DFT results

amorphous InGaZnO4 (cooled at 3 K/ps), O atom (bonded to 1 Ga and 3 Zn; 3.48 Å from the defect) at interstitial H (charge +1; as a hydroxyl; nearest metals Ga at 2.3 Å, Zn at 2.4 Å, Zn at 2.5 Å, Ga at 2.6 Å and Zn at 3.2 Å) by HSE06 on r²SCAN geometries (remark: such values missed their lab check; a learned potential made the glass; the sign means little, as η is near 1) => quadrupole coupling C_Q of ¹⁷O 1.53 MHz